First-principles data

Mn2Co4AlSi in R-3m; HSE06; calculated band gap: 0.0 eV
CaBi2O6 in P-31m, +0.5% biaxial strain in the (10-10) plane; mBJ; mh* (harmonic average over directions): 5.247 m_e